Simulation summary

When GaNbC<sub>2</sub> [P6<sub>3</sub>mc, no. 186] ((11-20) plane strained biaxially by +3%, remaining dimensions unchanged) is calculated with WC (remark: doubtful: the gap is so narrow that the bands may be inverted), the directional harmonic mean hole mass ⟨1/m<sub>h</sub>*⟩⁻¹ is 0.719 m0.

We ran PBE on CsRbO [F-43m, no. 216] and found that its directional harmonic mean hole mass ⟨1/m<sub>h</sub>*⟩⁻¹ is 2.430 m0, its elastic stiffness c11 is 55.77 GPa, its elastic stiffness c12 is 3.53 GPa and its elastic stiffness c44 is -0.58 GPa.

We ran PBEsol on MgCdZn<sub>2</sub>O<sub>4</sub> [Amm2, no. 38] (+1.6% axial strain along [010] at fixed cross-section) and found that its directional harmonic mean hole mass ⟨1/m<sub>h</sub>*⟩⁻¹ is 0.469 m0, its strain energy E<sub>s</sub> is 1.374 meV/atom and its applied uniaxial stress (σ > 0 for tension) is 2.326 GPa.

We ran LDA on GeSi2 [P3m1] and found that its directional harmonic mean hole mass ⟨1/m<sub>h</sub>*⟩⁻¹ is 0.183 m0.

We ran PBEsol on NaSr<sub>2</sub>O<sub>6</sub>Br [Fm-3m, no. 225] (fixed NaSr<sub>2</sub>O<sub>6</sub>I cell) (remark: doubtful) and found that its directional harmonic mean hole mass ⟨1/m<sub>h</sub>*⟩⁻¹ is 1.528 m0.

When GaAlN<sub>2</sub> [P3m1, no. 156] ((0001)-plane biaxial strain: -2.4%) is calculated with PBE, the directional harmonic mean hole mass ⟨1/m<sub>h</sub>*⟩⁻¹ is 0.664 m0, the strain energy E<sub>s</sub> is 18.33 meV/atom and the average in-plane stress (tensile positive) is -11.21 GPa.

When AgCrO<sub>2</sub> (silver chromium dioxide) [C2/m, no. 12] ((100)-plane biaxial strain: -3%) is calculated with PBEsol (remark: doubtful), the directional harmonic mean hole mass ⟨1/m<sub>h</sub>*⟩⁻¹ is 0.934 m0.

We ran PBEsol on MgSiO<sub>3</sub> (magnesium metasilicate) [C2/m, no. 12] and found that its directional harmonic mean hole mass ⟨1/m<sub>h</sub>*⟩⁻¹ is 2.540 m0.

We ran PBE on Zn<sub>2</sub>SnGeO<sub>6</sub> [R3, no. 146] ((0001) plane strained biaxially by +2.25%, remaining dimensions unchanged) and found that its directional harmonic mean hole mass ⟨1/m<sub>h</sub>*⟩⁻¹ is 2.862 m0, its strain energy E<sub>s</sub> is 12.80 meV/atom and its average in-plane stress (tensile positive) is 8.083 GPa.

When InGaO<sub>3</sub> [R32, no. 155] ((11-20)-plane biaxial strain: -0.5%) is calculated with optB88-vdW (remark: doubtful), the directional harmonic mean hole mass ⟨1/m<sub>h</sub>*⟩⁻¹ is 2.175 m0.

When CdF<sub>2</sub> (cadmium difluoride) [P4<sub>2</sub>/mnm, no. 136] is calculated with PBE (remark: doubtful), the directional harmonic mean hole mass ⟨1/m<sub>h</sub>*⟩⁻¹ is 1.553 m0.

We ran TASK on WMo<sub>3</sub>S<sub>6</sub>Se<sub>2</sub> [Cm, no. 8] (under 6 GPa pressure) and found that its directional harmonic mean hole mass ⟨1/m<sub>h</sub>*⟩⁻¹ is 0.544 m0.

We ran PBEsol on Hf<sub>3</sub>ZrO<sub>8</sub> [P-4m2, no. 115] (remark: doubtful) and found that its directional harmonic mean hole mass ⟨1/m<sub>h</sub>*⟩⁻¹ is 1.197 m0.

When InGaSeS [P3m1, no. 156] (under 2 GPa pressure) is calculated with PBE+D3(BJ), the directional harmonic mean hole mass ⟨1/m<sub>h</sub>*⟩⁻¹ is 0.209 m0.

We ran PBE on K<sub>2</sub>Se<sub>3</sub> (dipotassium triselenide) [Cmc2<sub>1</sub>, no. 36] ((010)-plane biaxial strain: -3%) and found that its directional harmonic mean hole mass ⟨1/m<sub>h</sub>*⟩⁻¹ is 1.348 m0, its strain energy E<sub>s</sub> is 6.645 meV/atom and its average in-plane stress (tensile positive) is -1.036 GPa.

When Cs2YAgF6 [Fm-3m] is calculated with AM05, the directional harmonic mean hole mass ⟨1/m<sub>h</sub>*⟩⁻¹ is 2.455 m0.

When Ga<sub>3</sub>AlPAs<sub>3</sub> [Cm, no. 8] ((010)-plane biaxial strain: +2.4%) is calculated with r²SCAN, the directional harmonic mean hole mass ⟨1/m<sub>h</sub>*⟩⁻¹ is 0.168 m0, the strain energy E<sub>s</sub> is 12.72 meV/atom and the average in-plane stress (tensile positive) is 3.843 GPa.

When SnO<sub>2</sub> (tin(IV) oxide) [C2/c, no. 15] is calculated with optB88-vdW (remark: doubtful), the directional harmonic mean hole mass ⟨1/m<sub>h</sub>*⟩⁻¹ is 1.214 m0.

We ran LDA (VWN) on cubic caesium lead chloride [Pm-3m, no. 221] and found that its directional harmonic mean hole mass ⟨1/m<sub>h</sub>*⟩⁻¹ is 0.175 m0.

We ran PBE+D3(BJ) on Hf<sub>2</sub>TiS<sub>6</sub> [C2/m, no. 12] and found that its directional harmonic mean hole mass ⟨1/m<sub>h</sub>*⟩⁻¹ is 0.546 m0.

We ran PBEsol on 15R-carborundum and found that its directional harmonic mean hole mass ⟨1/m<sub>h</sub>*⟩⁻¹ is 0.618 m0. Measurements on SiC (6H, P63mc) find a hole mass of 1 m_e (p-type, Hall measurements).

We ran TPSS on Zr<sub>3</sub>Si<sub>3</sub>N<sub>8</sub> [R3, no. 146] ((0001)-plane biaxial strain: -3%) and found that its directional harmonic mean hole mass ⟨1/m<sub>h</sub>*⟩⁻¹ is 1.666 m0.

We ran r²SCAN on Ba<sub>3</sub>Ti<sub>2</sub>SnO<sub>9</sub> [P4/mmm, no. 123] (under 12 GPa pressure) (remark: doubtful) and found that its directional harmonic mean hole mass ⟨1/m<sub>h</sub>*⟩⁻¹ is 1.360 m0.

When Ga<sub>5</sub>InN<sub>6</sub> [P3m1, no. 156] ((0001)-plane biaxial strain: -1%) is calculated with PBE, the directional harmonic mean hole mass ⟨1/m<sub>h</sub>*⟩⁻¹ is 0.486 m0, the strain energy E<sub>s</sub> is 2.842 meV/atom and the average in-plane stress (tensile positive) is -3.699 GPa.

We ran PW91 on Li<sub>2</sub>TaNbO<sub>6</sub> [R3, no. 146] and found that its directional harmonic mean hole mass ⟨1/m<sub>h</sub>*⟩⁻¹ is 2.056 m0.

We ran PBE on LiInF<sub>2</sub> [P4/mmm, no. 123] and found that its directional harmonic mean hole mass ⟨1/m<sub>h</sub>*⟩⁻¹ is 0.202 m0.

We ran PBE on CsRbPb<sub>2</sub>Cl<sub>6</sub> [P4/mmm, no. 123] and found that its directional harmonic mean hole mass ⟨1/m<sub>h</sub>*⟩⁻¹ is 0.224 m0.

When Li<sub>2</sub>HfMoO<sub>6</sub> [R3, no. 146] is calculated with AM05, the directional harmonic mean hole mass ⟨1/m<sub>h</sub>*⟩⁻¹ is 2.622 m0.

When SnSi<sub>5</sub>C<sub>6</sub> [P3m1, no. 156] is calculated with GFN1-xTB (tight binding), the directional harmonic mean hole mass ⟨1/m<sub>h</sub>*⟩⁻¹ is 1.193 m0, the arithmetic mean of the Voigt and Reuss shear moduli is 124.3 GPa, the Young's modulus E in the Hill approximation is 309.1 GPa, the elastic stiffness c11 is 397.9 GPa and the elastic stiffness c12 is 129.0 GPa.

When W<sub>2</sub>Mo<sub>2</sub>S<sub>5</sub>Te<sub>3</sub> [Cm, no. 8] ((010)-plane biaxial strain: +1.5%) is calculated with PBE+D3(BJ), the directional harmonic mean hole mass ⟨1/m<sub>h</sub>*⟩⁻¹ is 1.210 m0, the strain energy E<sub>s</sub> is 3.152 meV/atom and the average in-plane stress (tensile positive) is 1.695 GPa.

When Zn<sub>2</sub>InAl<sub>3</sub>O<sub>8</sub> [R-3m, no. 166] (shear strain of +2.4% between the [1-100] and [0001] directions) is calculated with PBEsol (remark: doubtful), the directional harmonic mean hole mass ⟨1/m<sub>h</sub>*⟩⁻¹ is 1.732 m0.

We ran LAK on Al<sub>3</sub>PAs<sub>2</sub> [I-4m2, no. 119] and found that its directional harmonic mean hole mass ⟨1/m<sub>h</sub>*⟩⁻¹ is 0.316 m0, its arithmetic mean of the Voigt and Reuss shear moduli is 50.63 GPa, its Young's modulus E in the Hill approximation is 124.8 GPa, its elastic stiffness c11 is 154.0 GPa and its elastic stiffness c12 is 23.95 GPa.